DFT results

At the DD-r2SCAN level, a Si vacancy paired with a C-on-Si antisite in 4H-SiC [P6_3mc, no. 186] (at two h-type Si lattice sites, spin moment 1 μB in the +1 charge state and 0 μB in the 0 charge state) (remark: the same atoms are lower as another defect; may be a broken-symmetry spin state; the spin is unsure; such values missed their lab check) shows a vertical emission energy if radiative (electron capture at charge +1) of 2.10 eV and a vertical photoionization energy (hole release from charge +1) of 1.40 eV.